Calculated properties

With mBEEF, we obtain for the (001) surface plane of K2SnBr4 (C2/m, No. 12) (15.7 Å slab) a calculated direct band gap of 3.036 eV.
With GGA-PBEsol, we obtain for the (11-20) surface plane of YScCTe (P63mc, No. 186) (9.2 Å slab) a calculated direct band gap of 0.377 eV.
Calculations on the (110) surface plane of Pd3Zn2O8 (C2/m, No. 12) (10.0 Å slab) with r2SCAN+rVV10 yield a calculated direct band gap of 0.495 eV.
Calculations on a 2D sheet of Sn2S2SeTe (Pm, No. 6) (1-layer slab) with HSE06+D3(BJ) yield a calculated direct band gap of 0.630 eV.